r2SCAN ΔSCF on r2SCAN+rVV10 geometries gives a Si atom (in Cl2Si; bonded to 2 Cl, and to O and Ir of the surface) of reacted SiHCl3 (split into Cl2Si (on Ir and O), H (on O) and Cl (on Ir)) on (2×2) phase of fcc-site O on Ir(111) at 1/4 ML coverage (coverage 0.98 per nm²) (remark: not checked against measurements; other products may be lower) a core-level Si 2p3/2 binding-energy shift (relative to Si bonded to H and 3 Cl in gaseous SiHCl3, after adding the adsorbate-free surface's work function) of -2.45 eV, an initial-state part of the Si 2p3/2 shift (relative to Si bonded to H and 3 Cl in gaseous SiHCl3, after adding the adsorbate-free surface's work function) of 0.28 eV and a final-state (screening) part of the Si 2p3/2 shift (relative to Si bonded to H and 3 Cl in gaseous SiHCl3, after adding the adsorbate-free surface's work function) of -2.73 eV. PBEsol ΔSCF on r2SCAN+rVV10 geometries gives a Si atom (in C8H11O2Si; bonded to 2 O and C, and to N of the surface) of the adsorbed product of the step N-H* + SiPh(OMe)3 → N-SiPh(OMe)2* + MeOH on β-Si<sub>3</sub>N<sub>4</sub> (0001) with surface densities of 6.0 nm⁻² for NH<sub>2</sub> and 6.0 nm⁻² for NH (coverage 0.67 per nm²) (remark: not checked against measurements; the product may have lower forms) a core-level Si 2p3/2 binding-energy shift (relative to Si bonded to 3 O and C in gaseous SiPh(OMe)3) of -1.46 eV.